Simulation summary

r²SCAN gives orthorhombic chromium iron boride CrFeB₂ (space group Pmc2₁) an energy of formation of -0.3 eV/atom.
r²SCAN predicts that orthorhombic Zr-Co-Ga compound Zr₂Co₃Ga₄ (space group Fmmm) has a net moment of 0.0 μB/atom.
r2SCAN+rVV10 predicts that trigonal lead mercury neptunium chloride PbHgNpCl₆ (space group P3̄1c) has a calculated least direct gap of 0.75 eV and a calculated band gap with spin-orbit coupling of 0.65 eV.
r²SCAN predicts that rhombohedral Ag₄Te₃S₈ (space group R3̄m) has a nearest neighbours (Ag–S) of 2.44 Å, a nearest neighbours (Te–S) of 2.69 Å and a nearest neighbours (Ag–Ag) of 2.72 Å.
r²SCAN gives tetragonal Cu-Au compound Cu₄Au (space group I4/m) a reflectance (450 nm) of 54 %, a reflectance (550 nm) of 65 %, a reflectance (633 nm) of 69 % and a reflectance (650 nm) of 71 %.
r²SCAN gives monoclinic yttrium scandium hafnium nitride Y₂ScHfN₄ (space group P2/m) a mean Bader basin volume (Y) of 12.7 Å³, a mean Bader basin volume (Sc) of 9.1 Å³, a mean Bader basin volume (Hf) of 11.2 Å³ and a mean Bader basin volume (N) of 14.4 Å³.
r2SCAN+rVV10 shifted to the HSE06 gap predicts that monoclinic C₁₀H₁₂N₄O₃ (space group P2₁) has a refractive index at long wavelengths of 1.76, an electronic permittivity of 3.08, a refractive index at 589 nm of 1.80, a birefringence at long wavelengths of 0.333, a birefringence at 589 nm of 0.378 and a Abbe number of 25.
r2SCAN+rVV10 shifted to the HSE06 gap gives monoclinic ScK₂HCl₆ (space group C2/m) an onset of direct absorption at 1 per μm of 5.38 eV, a calculated onset above band gap of 0.02 eV, an onset of direct absorption at 10 per μm of 5.61 eV, a direct absorption at 589 nm of 0.00 per μm and an efficiency of an ideal solar cell 0.5 μm thick by direct absorption of 0.0 %.